| crystal | symmetry | system | method | result |
|---|---|---|---|---|
| Ca2Zn12Al5 | R-3m, no. 166 | - | DFT (LDA) | mean surface energy of the equilibrium shape 1.048 J/m²; share of the equilibrium shape on its main form of face 30 %; flatness of the equilibrium shape 1; elongation of the equilibrium shape 1.05; sphericity of the equilibrium shape 0.96; formation energy of a 5 nm particle -0.056 eV per atom |
| CuAlSeS | I212121, no. 24 | - | the study of doping limits (r2SCAN, against HSE06's band edges) | n-type doping limit below the conduction-band bottom 1.22 eV; p-type doping limit above the valence-band top -0.14 eV; lower doping limit -0.14 eV |
| MnNi7As2 | I4/mmm | - | DFT (r2SCAN) | formation energy -0.18 eV/atom |
| HgS2 | Pbca, no. 61 | non-spin-polarized | hybrid DFT (HSE06) | volume 25.8 Å³/atom |